Crystal & Symmetry & Method & Calculated Eg^SOC [eV] \\
\hline
ScTe & P63/mmc & DFT (r2SCAN) & 0.00 \\